First-principles data

* Cd6S4SeTe (Cm): Stillinger-Weber (force field) (remark: without LO-TO splitting) ω_max(Γ) 371 cm⁻¹
* MnCuS2 (R-3m, No. 166): PET-OMat-S (machine-learned potential) (remark: without LO-TO splitting) ω_max(Γ) 433 cm⁻¹
* In2Ga2Al2SbN5 (C2, No. 5): PET-MAD-S 1.6 (machine-learned potential) (remark: without LO-TO splitting) ω_max(Γ) 667 cm⁻¹
* TiTa2Al2 (P4/mbm): SevenNet-l3i5 (machine-learned potential) (remark: without LO-TO splitting) ω_max(Γ) 470 cm⁻¹
* xenon (P63/mmc, No. 194): PET-OMat-S+D3(BJ) (machine-learned potential) (remark: without LO-TO splitting) ω_max(Γ) 34 cm⁻¹
* CrAl12 (Im-3, No. 204): GGA-PBEsol (remark: without LO-TO splitting) ω_max(Γ) 368 cm⁻¹
* YRu2GeSi (I4mm, No. 107): SevenNet-0 (machine-learned potential) (remark: without LO-TO splitting) ω_max(Γ) 336 cm⁻¹
* Pb2MgSnS4 (R-3m): GGA-PBEsol (remark: without LO-TO splitting) ω_max(Γ) 275 cm⁻¹
* La4ZnAg5 (Amm2, No. 38): PET-MAD-S 1.6 (machine-learned potential) (remark: without LO-TO splitting) ω_max(Γ) 171 cm⁻¹
* Sc5PdGe4 (P4/mmm, No. 123): PET-OMat-S (machine-learned potential) (remark: without LO-TO splitting) ω_max(Γ) 226 cm⁻¹
* MnFeNi4Ga2 (P4/mmm, No. 123): MACE-MPA-0 (machine-learned potential) (remark: without LO-TO splitting) ω_max(Γ) 265 cm⁻¹
* Mo2Cr3C2 (C2/m): HSE06 (remark: without LO-TO splitting) ω_max(Γ) 617 cm⁻¹
* CaZnCdWO6 (R3, No. 146): GGA-PBEsol (remark: without LO-TO splitting) ω_max(Γ) 801 cm⁻¹
* In2AuSb (Amm2, No. 38): PET-OMat-S (machine-learned potential) (remark: doubtful: it relaxed to a cell whose proportions differ from the given one's by over 8%; without LO-TO splitting) ω_max(Γ) 134 cm⁻¹
* SiHBr3 (P63, No. 173), pressure: 2 GPa: vdW-DF-cx (remark: without LO-TO splitting) ω_max(Γ) 2226 cm⁻¹
* ordered TiMnIrGa0.5Al0.5 (P-4m2, No. 115): PET-OMat-S (machine-learned potential) (remark: without LO-TO splitting) ω_max(Γ) 338 cm⁻¹
* C10H8N2S (P-1, No. 2), pressure: 4.5 GPa: MACE-MPA-0+D3(BJ) (machine-learned potential) (remark: doubtful: it relaxed to a cell whose proportions differ from the given one's by over 8%; without LO-TO splitting) ω_max(Γ) 3256 cm⁻¹
* Ca3MnBi2O9 (P-3m1, No. 164): CHGNet 0.3.0 (machine-learned potential) (remark: without LO-TO splitting) ω_max(Γ) 555 cm⁻¹
* Pd8Ge (I4/mmm): PET-MAD-S 1.6 (machine-learned potential) (remark: without LO-TO splitting) ω_max(Γ) 204 cm⁻¹
* Ni2CuSn2 (P3m1, No. 156): PET-OMat-S (machine-learned potential) (remark: without LO-TO splitting) ω_max(Γ) 253 cm⁻¹
* SrMoF6 (Fm-3m, No. 225): PET-OMat-S (machine-learned potential) (remark: without LO-TO splitting) ω_max(Γ) 606 cm⁻¹
* CdPb2SnS4 (C2/m, No. 12): GGA-PBEsol (remark: without LO-TO splitting) ω_max(Γ) 239 cm⁻¹
* PbHg4S3Se2 (I4mm, No. 107): PET-OMAD-S (machine-learned potential) (remark: without LO-TO splitting) ω_max(Γ) 275 cm⁻¹
* Cs3RhClF5 (Cm, No. 8): GGA-PBEsol (remark: without LO-TO splitting) ω_max(Γ) 495 cm⁻¹